First-principles data

Calculations on Cd2Hg2Te5Zn(100) surface (C2, monoclinic) with r²SCAN+rVV10 yield an ionization energy of 5.16 eV.

With DFT (r2SCAN), we obtain for O25P6Si5(2-1-16) surface (R-3, rhombohedral) an ionization energy of 8.18 eV.

With r²SCAN+rVV10, we obtain for SeTe3Zn4(102) surface (I-42m, tetragonal) an ionization energy of 5.52 eV.

Calculations on cubic FeS2(100) surface (ISPIN = 1) with DFT (r2SCAN) yield an ionization energy of 5.21 eV.

With DFT (r2SCAN), we obtain for CrLa8O24Sc7(201) surface (P-1, triclinic) an ionization energy of 4.57 eV.

With r²SCAN+rVV10, we obtain for orthorhombic BiO4V(010) surface an ionization energy of 7.66 eV.

Calculations on BaCu2GeS4(10-12) surface (P3121, trigonal) with r²SCAN+rVV10 yield an ionization energy of 5.00 eV.

Calculations on CuF4K2(100) surface (Cmce, orthorhombic) with r²SCAN+U+rVV10 yield an ionization energy of 5.13 eV.

Calculations on Cd2O8Ti3(11-20) surface (P63mc, hexagonal) with DFT (r2SCAN) yield an ionization energy of 7.07 eV.

With DFT (r2SCAN), we obtain for Cu2HfK2Se4(20-1) surface (C2/m, monoclinic) an ionization energy of 3.27 eV.

With DFT (r2SCAN), we obtain for PtSeSn(100) surface (P213, cubic) an ionization energy of 5.20 eV.

Calculations on the (11-20) surface of CdGa4Bi4S (R3m) with r²SCAN+rVV10 yield an ionization energy of 4.51 eV.

Calculations on Al2Ba3P4(101) surface (Pnma, orthorhombic) with DFT (r2SCAN) yield an ionization energy of 2.61 eV.

Calculations on the (110) surface of Tl2Cu2SnTe4 (Fmm2) with r²SCAN+rVV10 yield an ionization energy of 5.10 eV.

With DFT (r2SCAN), we obtain for Bi3O6Y(111) surface (Ia-3, cubic) an ionization energy of 5.06 eV.

With r²SCAN+rVV10, we obtain for the (110) surface of LiBC4N4 (P-43m) an ionization energy of 9.54 eV.